Simulation summary

Task: estimate the r2SCAN meta-GGA result for an electron trapped by its own lattice distortion in Zn₃BeSe₄ (space group P4̄3m) (remark: no self-trapped carrier was found).
Answer: trapping energy 0.00 eV

Task: estimate the r2SCAN+rVV10 result for a small hole polaron in Ag₂CdSnSeS₃ (space group Cm) (remark: no self-trapped carrier was found).
Answer: trapping energy 0.00 eV